{"formula": "SrIrPd", "sg": "Imma", "xc": "HSE06", "DOS near EF (about ±0.2 eV) [states/eV per atom]": 0.357, "polycrystalline shear modulus in the Voigt-Reuss-Hill approximation [GPa]": 48.54, "Young's modulus (Voigt–Reuss–Hill average) [GPa]": 127.8, "ν_VRH": 0.316, "polycrystalline longitudinal elastic wave velocity vl [km s⁻¹]": 4.066, "isotropic aggregate VS [km s⁻¹]": 2.108}
{"formula": "La₂OsRhSi₄", "sg": "Amm2", "case": "-2% [100] uniaxial strain", "xc": "r2SCAN", "DOS near EF (about ±0.2 eV) [states/eV per atom]": 0.391, "energy difference ΔE with respect to the unstrained lattice [meV per atom]": 4.570, "uniaxial stress (tension positive) [GPa]": -3.625}
{"formula": "Sc4S2SeTe3", "sg": "Imm2", "xc": "r2SCAN", "DOS near EF (about ±0.2 eV) [states/eV per atom]": 0.419}
{"formula": "InPtAu6", "sg": "I4/mmm", "xc": "r2SCAN", "DOS near EF (about ±0.2 eV) [states/eV per atom]": 0.284}
{"formula": "TiMo₂", "sg": "Fd-3m", "xc": "LAK", "DOS near EF (about ±0.2 eV) [states/eV per atom]": 0.507}
{"formula": "IrNiCu2", "sg": "C2/m", "xc": "r2SCAN", "DOS near EF (about ±0.2 eV) [states/eV per atom]": 0.900, "average Fermi velocity [10⁵ m/s]": 3.050}
{"formula": "ZrAu₂Al", "sg": "Fm-3m", "xc": "LDA (VWN)+SOC", "DOS near EF (about ±0.2 eV) [states/eV per atom]": 0.357}
{"formula": "Ni3PdSn3", "sg": "Cm", "xc": "r²SCAN+rVV10", "DOS near EF (about ±0.2 eV) [states/eV per atom]": 0.577}
{"formula": "TiZn₂Al₅", "sg": "C2/m", "case": "(010)-plane biaxial strain: +1%", "xc": "PBEsol", "DOS near EF (about ±0.2 eV) [states/eV per atom]": 0.345, "energy difference ΔE with respect to the unstrained lattice [meV per atom]": 1.832, "average in-plane stress (tensile positive) [GPa]": 1.799}
{"formula": "WSbBi", "sg": "I4/mmm", "case": "under uniaxial strain of +1.6% in the [001] direction, other dimensions fixed", "xc": "SCAN", "DOS near EF (about ±0.2 eV) [states/eV per atom]": 0.408}
{"formula": "AuAg4In", "sg": "Cmmm", "xc": "HSE06", "DOS near EF (about ±0.2 eV) [states/eV per atom]": 0.248}
{"formula": "Ta5Cu", "sg": "C2/m", "xc": "HSE06", "DOS near EF (about ±0.2 eV) [states/eV per atom]": 0.606}